LaMgZn₄ [P6/mmm]; DFT (r2SCAN); formation energy: -0.33 eV/atom
Fe4CuAl5 [P4/mmm]; DFT (r2SCAN); formation energy: -0.21 eV/atom
C16H15Br3S2 [P-1]; r2SCAN+rVV10; formation energy: -0.02 eV/atom
Ba₄Mg₃Ga₂ [C2/m]; DFT (r2SCAN); formation energy: -0.21 eV/atom